Simulation summary

We ran r²SCAN on GeSi3 [P-4m2] and found that its bulk modulus is 91 GPa.
When the (111) surface of TiRe [Pm-3m] is calculated with r²SCAN, the work function is 4.11 eV.
We ran r²SCAN on the (11$\bar{3}$) surface plane of hafnium zirconium oxide (HfZr$_{4}$O) [C2/c] and found that its surface energy is 1.99 J/m².
We ran r²SCAN+rVV10 on rock-salt calcium sulfide and found that its bulk modulus is 63 GPa. As measured, it has a bulk modulus of 56.7 GPa (oldhamite, isothermal, high-pressure XRD).